cubic Rb2PtCl6 (100) with a rhombohedral Ni3C (10-14) overlayer by r2SCAN+rVV10 with HSE06 band edges (remark: this method failed a lab check: a barrier's change between two metals on one substrate) => electron barrier 0.94 eV, hole barrier 2.08 eV
NiP3 on Si(110) by r2SCAN with HSE06 band edges (remark: this method failed its lab check) => electron barrier 0.27 eV, hole barrier 0.85 eV
C49-TiSi2(010)/Si(001):O_i (interface site), 1.69×10¹⁴/cm² by r2SCAN meta-GGA (remark: another sort of site lies lower; an idealized interface; this method failed its lab check) => electron barrier 0.56 eV, hole barrier 0.22 eV
Co3B/4H-SiC (0001) contact by r2SCAN with HSE06 band edges (remark: this method failed its lab check) => electron barrier 1.19 eV, hole barrier 1.95 eV
film of Ni (001) on Y2O3 (110) by r2SCAN+rVV10 with HSE06 band edges => electron barrier 2.26 eV
monoclinic Ag2ZnSiO4 (010) with a fcc Al (100) overlayer by r2SCAN+rVV10 with HSE06 band edges (remark: this method failed a lab check: a barrier's change between two metals on one substrate) => electron barrier 0.05 eV, hole barrier 2.12 eV
Pt(111) on MgGa2O4(001) (spinel structure) by r2SCAN+rVV10 with HSE06 band edges => electron barrier 2.44 eV
Mo3Si/Si (100) contact, with segregated Al by r2SCAN with HSE06 band edges (remark: this method failed its lab check) => electron barrier 0.60 eV, hole barrier 0.52 eV